Computed values

## niobium-doped rutile GeO2 (P42/mnm), 4.17% Ge-site substitution, 1.5×10²¹ cm⁻³, periodic neutral impurities, r2SCAN lattice of the undoped host, spin-orbit coupling neglected
r2SCAN meta-GGA results
remark: not checked against measurements
mean energy of the lowest Nb d majority-channel level in the conduction band above the VB edge: 3.85 eV
low-energy edge of the first majority-spin niobium d level in the conduction band, referenced to the valence band top: 3.79 eV
upper edge of the lowest majority-spin Nb d band in the conduction band, above the VBM: 3.93 eV
occupancy of the lowest majority-spin Nb d resonance in the conduction band: 0.0 %
Nb site-projected fraction of the lowest majority-channel Nb d-like CB state: 68 %